- Co2Si [Pnma], randomly placed Co atoms on Si sites, 6.2 per 100 lattice sites, or 19% of the Si sites, begun with parallel moments, atoms at rest, averaged over directions: r2SCAN + Kubo-Greenwood on PBEsol geometries (remark: may be somewhat high, as the method gives the perfect crystal a resistivity too; unreliable and perhaps mostly an artifact, as the method gives even the perfect crystal a sizable resistivity; the host has few or slow carriers, so it may be off severalfold; functionals differ widely on it; any ferromagnetism of this host is weak, and may not be real; this functional tends to overestimate metals' moments) ρ_0↑ (↑ = spin parallel to the starting moments) 84 micro-ohm cm, residual resistivity ρ_↓ of the spin channel antiparallel to the initial magnetic moments 400 micro-ohm cm
- t-ZrO2 (space group P42/nmc) co-doped with 6.25% La and 6.25% Sc on cation sites plus 3.12% compensating V_O per O site, stress-free, one quasi-random Zr28La2Sc2O62 cell: r2SCAN+rVV10 (remark: the tetragonal cell is distorted, and is tetragonal only on average) density ρ 5.976 g/cm³